At the DFT (r2SCAN) level, rhombohedral ordered Zr0.75Ti0.25OS in R3 shows a density of 4.74 g/cm^3, a ΔE vs. competing phases of 46 meV atom⁻¹ and an atomization energy per atom of 6.41 eV atom⁻¹.

At the DFT (r2SCAN) level, monoclinic CaZr2N3 in C2/m shows a density of 5.77 g/cm^3, a ΔE vs. competing phases of 12 meV atom⁻¹, an atomization energy per atom of 6.46 eV atom⁻¹ and a density of states at the Fermi energy of 0.20 per eV per atom.

At the DFT (r2SCAN) level, triclinic TlGa4Al3I16 in P1 shows a density of 4.26 g/cm^3, a ΔE vs. competing phases of 14 meV atom⁻¹ and an atomization energy per atom of 2.50 eV atom⁻¹.

At the r2SCAN+rVV10 level, orthorhombic Sn3Te2Se in Pnma shows a density of 6.23 g/cm^3 and a ΔE vs. competing phases of 17 meV atom⁻¹.

At the DFT (r2SCAN) level, orthorhombic NdTa2O6 in Pmma shows a density of 8.16 g/cm^3, a ΔE vs. competing phases of 63 meV atom⁻¹ and a density of states at the Fermi energy of 0.31 per eV per atom.

According to DFT (r2SCAN), Zr7N in R-3 has a density of 6.44 g/cm^3, a ΔE vs. competing phases of 83 meV atom⁻¹, an atomization energy per atom of 6.01 eV atom⁻¹ and a density of states at the Fermi energy of 1.23 per eV per atom.

At the DFT (r2SCAN) level, B2 ReAl shows a density of 12.60 g/cm^3, an atomization energy per atom of 5.57 eV atom⁻¹ and a density of states at the Fermi energy of 1.033 per eV per atom.

At the DFT (r2SCAN) level, rhombohedral Sn5As6 in R-3m shows a density of 6.51 g/cm^3, a ΔE vs. competing phases of 55 meV atom⁻¹, an atomization energy per atom of 3.06 eV atom⁻¹ and a density of states at the Fermi energy of 0.39 per eV per atom.

According to r2SCAN+rVV10, PbSn3Te4 in Pm-3m has a density of 6.88 g/cm^3, a ΔE vs. competing phases of 5 meV atom⁻¹ and an atomization energy per atom of 3.27 eV atom⁻¹.

According to DFT (r2SCAN), Cs2MnFe3As4 in C222 has a density of 5.24 g/cm^3, an atomization energy per atom of 3.47 eV atom⁻¹ and a density of states at the Fermi energy of 0.185 per eV per atom.

According to DFT (r2SCAN), tetragonal FePd3 in I4/mmm has a density of 10.82 g/cm^3, a ΔE vs. competing phases of 6 meV atom⁻¹, an atomization energy per atom of 4.39 eV atom⁻¹ and a density of states at the Fermi energy of 0.46 per eV per atom.

According to DFT (r2SCAN), cubic Mo7Tc in Im-3m has a density of 10.33 g/cm^3, a ΔE vs. competing phases of 17 meV atom⁻¹, an atomization energy per atom of 5.68 eV atom⁻¹ and a density of states at the Fermi energy of 0.71 per eV per atom.